Computed values

formula, space group, system, functional, result
Co3Pt4Cu5, "P3m1, trigonal", -, GGA-PBEsol, volume per atom 13 Å³ per atom
rubidium orthosilicate, "P-1, triclinic", uniaxial strain ∥ [100]: -1%, GGA-PBEsol, calculated bandgap 2.7 eV